{"formula": "Zr2NbO6", "sg": "P-3m1, No. 164", "xc": "r²SCAN", "remark": "doubtful: it includes the strain energy of another functional's geometry", "formation energy [eV atom⁻¹]": -3.34}
{"formula": "TaMoS2Se2", "sg": "P3m1, No. 156", "xc": "rev-vdW-DF2", "remark": "doubtful: it includes the strain energy of another functional's geometry", "formation energy [eV atom⁻¹]": -0.92}
{"formula": "CdCl2", "case": "sheet", "xc": "GGA-PBEsol", "formation energy [eV atom⁻¹]": -1.12}
{"formula": "VCoSi", "sg": "F-43m, No. 216", "xc": "GGA-PBEsol", "formation energy [eV atom⁻¹]": -0.60}
{"formula": "TaMoSTe3", "sg": "P3m1, No. 156", "xc": "r²SCAN", "remark": "doubtful: it includes the strain energy of another functional's geometry", "formation energy [eV atom⁻¹]": -0.41}
{"formula": "Ca4ZnO5", "sg": "I4/m, No. 87", "xc": "revPBE", "formation energy [eV atom⁻¹]": -2.59}
{"formula": "HfZr2SnO8", "sg": "I-4, No. 82", "xc": "GGA-PBEsol", "formation energy [eV atom⁻¹]": -3.10}
{"formula": "SnSi6Ge7", "sg": "C2, No. 5", "xc": "GGA-PBEsol", "formation energy [eV atom⁻¹]": 0.03}
{"formula": "VPtSe2Te2", "sg": "Pm, No. 6", "xc": "PBE+D3(BJ)", "formation energy [eV atom⁻¹]": -0.36}
{"formula": "FeB-type titanium monosilicide", "xc": "SevenNet-l3i5 (machine-learned potential)", "formation energy [eV atom⁻¹]": -0.80, "measured": "formation enthalpy -159 kJ/mol"}
{"formula": "AgIn2", "sg": "P6/mmm, No. 191", "xc": "LAK", "remark": "doubtful: it includes the strain energy of another functional's geometry", "formation energy [eV atom⁻¹]": 0.14}
{"formula": "Sc2TaNbAg4", "sg": "Pmm2, No. 25", "xc": "LDA", "formation energy [eV atom⁻¹]": 0.07}